crystal & space group & case & functional & remark & result \\
\hline
reaction Ru(Me-amd)2(CO)2* → Ru(Me-amd)(CO)2* + Me-amd* on Ru(10-15) precovered with 1.8 Me-amd per nm² & - & 1.69 nm² cell, Me-amd: N,N'-dimethylacetamidinate & rev-vdW-DF2 & this method missed its lab check on clean surfaces' barriers; the barrier may be far too high, as the path may not begin at the reactant's lowest pose & E$_a$ from the adsorbed reactant 0.37 eV; apparent activation energy relative to the gas-phase reactant -3.65 eV \\
m-hafnium(IV) oxide & - & magnesium substituting for hafnium neighboring titanium substituting for hafnium, net magnetization 0 μB (q = 0), 1 μB (q = -1), metastable geometry for q = -1 & HSE & one charge is never the lowest (negative U) & mass-weighted lattice relaxation ΔQ between the 0 and -1 charge states 1.68 amu^½ Å; maximum atomic displacement between charge states 0 and -1 0.15 angstrom \\
non-crystalline In-Ga oxide of metal composition In:Ga = 1:1 & - & O atom (neighbours Ga at 1.85 Å (which has 4 O), Ga at 1.88 Å (5 O), In at 2.21 Å (5 O); 3.9 Å from the defect) at an O vacancy (charge +2; the missing O was bonded to 2 In and 1 Ga; nearest metals In at 2.1 Å, In at 2.7 Å, Ga at 3.0 Å, Ga at 3.0 Å and Ga at 3.2 Å), 1 eV smearing, energy calibration from the experimental ZnO peak position & r2SCAN with a full core hole & such values missed their lab check; a learned potential made the glass; includes a lasting rearrangement of the glass & E$_{onset}$ (O K-edge, σ = 0.25 Mb) 532.27 eV; O K-edge absorption centroid position in the 528–548 eV window 538.74 eV; photon energy of the 1st of 2 absorption maxima at the oxygen K edge 534.7 eV; O K-edge XAS peak position (peak 2 of 2) 538.3 eV \\
InAl$_3$As$_4$ & P$\bar{4}$3m, no. 215 & gallium substituting for aluminum, atomically ordered alloy & HSE & - & single stable charge state of the dopant 0.00 e \\